First-principles data

W2SiN [P4/mmm]
functional: PET-OMat-S (machine-learned potential)
lowest optical-branch frequency at the BZ center (negative for an imaginary mode): -318.2 cm⁻¹

Pt3NiAl4 [R3], +1.2% biaxial strain in the (0001) plane
functional: DFT (PBEsol)
lattice strain perpendicular to the (0001) planes: -1.067 %

YSc$_2$N$_3$ [P-3m1]
functional: DFT (PBE)
bulk elastic modulus: 182 GPa

SnSrHf$_2$O$_6$ [Amm2]
functional: DFT (PBE)
ρ$_{calc}$: 7.535 g cm⁻³
mean nearest-neighbor separation: 2.116 Å
unit-cell parameter a: 8.280 Å
lattice constant b: 5.863 Å
c lattice constant: 5.986 Å
⟨d$_{NN}$⟩ (Sn site, 12-fold coordination): 2.971 Å

AuCu$_2$AsTe$_4$ [P-42m]
functional: PET-MAD-S 1.6 (machine-learned potential)
bulk elastic modulus: 53 GPa

TiVGe$_2$ [Pmmm], at a pressure of 3 GPa
functional: DFT (PBEsol)
unit-cell parameter a: 3.479 Å
lattice constant b: 3.734 Å
c lattice constant: 4.455 Å
ρ$_{calc}$: 7.004 g cm⁻³
mean nearest-neighbor separation: 2.552 Å
minimum first-shell distance around Ge: 2.552 Å

zirconium carbide [P6$_3$mc]
functional: DFT (LDA)
remark: doubtful
density of states within about 0.2 eV of the Fermi energy: 0.074 states/eV per atom

Li3Mg3Ag2 [Amm2], +1% biaxial strain in the (001) plane
functional: DFT (PBEsol)
volume per atom: 18 Å³/atom

Nb2TaCo3 [Cm]
functional: PET-OMat-S (machine-learned potential)
remark: without LO-TO splitting
top zone-centre optical mode: 257 cm⁻¹

In4PAs3 [R3m], at 2 GPa
functional: DFT (PBEsol)
volume change: -3.135 %

BaH2Cu3V2O10 [C2/m]
functional: DFT (PBEsol)
minimum first-shell distance around Cu: 1.880 Å
maximum distance from Cu to its first-shell neighbors: 1.980 Å

Mn$_3$SnN [R-3m], ε$_{biax}$ = +0.5% in the (0001) plane
functional: DFT (PBE)
theoretical bandgap energy: 0.0 eV

ordered Hf$_{0.75}$Zr$_{0.25}$O$_2$ [C2/m], ε$_{biax}$ = -2% in the (001) plane
functional: DFT (LDA)
remark: doubtful
electron band mass: 0.72 m0

TaNbWC3 [I4mm]
functional: DFT (r2SCAN)
density of states within about 0.2 eV of the Fermi energy: 0.378 states/eV per atom

chalcopyrite zinc germanium arsenide, ε$_{biax}$ = +3% in the (001) plane
functional: DFT (r2SCAN)
energy relative to the unstrained structure: 13.31 meV per atom
avg. in-plane stress (+ = tension): 3.015 GPa

ThPt$_3$ [Pm-3m]
functional: DFT (r2SCAN)
density of states within about 0.2 eV of the Fermi energy: 0.523 states/eV per atom
mean carrier speed at the Fermi energy: 2.175 10⁵ m/s
G$_{VRH}$: 45.33 GPa
Hill Young's modulus E$_H$: 125.9 GPa
C11: 260.3 GPa
C12: 152.3 GPa